PBEsol ΔSCF on r2SCAN+rVV10 geometries gives a surface Zn atom (bonded to 3 O; 3.0 Å below the surface's top heavy atom) of bare amorphous InGaZnO4 (remark: its lab check passed, but had no case like this; one small patch, and a learned potential made the glass) a XPS chemical shift of Zn 2p3/2 from the substrate component of 0.36 eV.